Simulation summary

formula; symmetry; measured; functional; remark; total magnetic moment per atom [μB per atom]
Ba3CoO5 (barium cobalt oxide); I4/mcm; -; r²SCAN; -; 0.0
Ag2 Se2 Te1; C2/m; -; r2SCAN+rVV10; -; 0.0
NdYBr3; C2/m; -; r2SCAN+rVV10; 4f moments left out; 0.0
Ruddlesden–Popper Sr3Ti2O7; I4/mmm; -; r2SCAN+U; -; 0.0
LiNb2O5 (lithium niobium oxide); Cmcm; -; r²SCAN; -; 0.0
Li3MoO4 (lithium molybdenum oxide); Pmmn; -; r²SCAN; -; 0.0
Pb2HgO2Cl2; C2/m; -; HSEsol; -; 0.0
Sc2V3Si4 (scandium vanadium silicide); P21/c; -; r²SCAN; -; 0.0
SrRhAs2 (strontium rhodium arsenide); Cmcm; -; r²SCAN; -; 0.0
V2Co3Ga3; Immm; -; LDA; the magnetic order is undecided; 0.0
Ba3MoO6; P21/c; -; r²SCAN; -; 0.0
Co2V2O7 (cobalt vanadium oxide); P21/c; -; r2SCAN+U; -; 0.0
Rb2AgTbCl6 (rubidium silver terbium chloride); Fm-3m; -; r2SCAN+rVV10; 4f moments left out; 0.0
YTaB4; Pbam; -; r²SCAN; -; 0.0
N8 Si5 Sr2; Pmn21; -; r²SCAN; -; 0.0
Pr5CuBi3 intermetallic; P63/mcm; -; r2SCAN+rVV10; 4f moments left out; 0.1
Ca2Zn5Ge (calcium zinc germanide); P21/m; -; r²SCAN; -; 0.0
sarcopside-type Ni3(PO4)2; P21/c; -; r2SCAN+U; the magnetic order is undecided; 0.2
Mg7Pt2Au2 intermetallic; Imm2; -; r²SCAN; -; 0.0
GdCu2O4 (gadolinium copper oxide); C2/c; -; r2SCAN+U; -; 0.0
NiAs-type NiBi; -; -; r²SCAN; -; 0.0
L21 Ni2MnIn; -; saturation moment per atom = 1.1 μB; r²SCAN; -; 1.2
Ca3Ni3Al; Cmcm; -; r²SCAN; -; 0.0
CaRh2O4; Pnma; -; r2SCAN0; -; 0.0